Computed values

Compound	Space group	Method	Bare plasma frequency ωpl [eV]	Root-mean-square Fermi velocity [×10⁵ m/s]	ρ0λ product [×10⁻¹⁶ Ω m²]	Minimum plasma frequency [eV]	Largest principal plasma frequency [eV]	Product of resistivity and electron mean free path along the most favourable axis [×10⁻¹⁶ Ω m²]
LaRhCu₄	Cmmm	r²SCAN	4.35	6.09	16.6	3.06	5.64	10.1